r²SCAN+rVV10 run on bilayer of α-In2Se3-type In2S3 (fourfold side up) on α-In2Se3-type In2S3 (fourfold side down) with its upper layer shifted 5/12 of the cell's long diagonal from AbBcA AcBbA stacking, at -2% biaxial strain, sites lettered from the bottom, anions in capitals, AbBcA BaCcB is at 1/3 (remark: not checked against measurements; a layer's own planes slip at some shifts, so it may keep its form only by symmetry) finished: total energy relative to the AbBcA BaCcB stacking = 8.99 meV per unit cell, vertical distance between the nearest atomic planes of adjacent layers = 3.081 Å, dipole potential step (upper vacuum relative to lower vacuum) = 4.7 mV